DFT results

Compound  Symmetry  Case  Functional  Remark  Result
SrTe₂  I4/mcm, #140  (100) face, 6.9 Å film  N12-SX  -  EA 3.4 eV
Al₅As₃Sb₂  R3m, #160  -  HSE06  -  calculated band-gap energy 1.3 eV
MgCdZn2Se4  Cm  (010) surface, 8.2 Å film  r²SCAN+D3(BJ)-ATM  doubtful: it includes the strain energy of another functional's geometry  specific surface energy 0.5 J/m²
GdO₂  C2/m, #12  -  PBEsol  -  calculated largest E_g near the Fermi energy 2.572 eV; calculated electronic gap between occupied and empty levels 2.572 eV
TiMnSb  P4/nmm, #129  -  PBEsol  without LO-TO splitting  highest phonon wavenumber at q = 0 (without LO–TO splitting) 309 cm-1
Co3Si  P63/mmc  W substituting for Co, 1 in 18  r2SCAN  -  density of states within about 0.4 eV of the Fermi energy 0.998 states/eV per atom
Cs₂RuCl₂Br₄  I4/mmm, #139  -  r2SCAN  -  cell parameter a 7.620 angstrom; c 10.48 angstrom
Sb2OS2  Cmc21  (110) surface, 7.4 Å film  PBEsol  -  valence band maximum below the vacuum level 5.9 eV
Hf₂V₃Pt  R3̄m, #166  zinc replacing platinum (Zn_Pt), 1 in 4  r2SCAN  -  ΔE_sub 2.5 eV
YCu₄  I4/mmm, #139  (001) face, 6.7 Å film  LDA  -  WF 3.5 eV
WMo3Se2Te6  Cm  neutral Mo-on-Te antisite (site 5 of 6), 24-atom cell, from the pure elements  r²SCAN+rVV10  -  formation energy 4.3 eV
Mg₅Pd₄Ni  P4/mmm, #123  (101) face, 11.8 Å film  LDA  doubtful: it includes the strain energy of another functional's geometry  specific surface energy 1.9 J/m²
η-AuSn₄  Ccce, #68  (001) face, 13.0 Å film  r2SCAN  -  WF 4.3 eV
BaPdZn₂  Cmcm, #63  (001) face, 11.3 Å film  r2SCAN  -  avg. NN distance r_NN 2.701 angstrom; film thickness measured between the outermost atomic centers 10.05 angstrom; shortest interatomic contact 2.510 angstrom
Zr4CN3  P-3m1  (10-10) surface, 13.8 Å film  HSE06  -  WF 3.1 eV
Y₂Sc₃GaN₆  C2/m, #12  neutral vacancy on the scandium sublattice (V_Sc) (site 2 of 2), 36-atom cell, from the pure elements  HSE06  doubtful: it includes the strain energy of another functional's geometry  formation energy 11.1 eV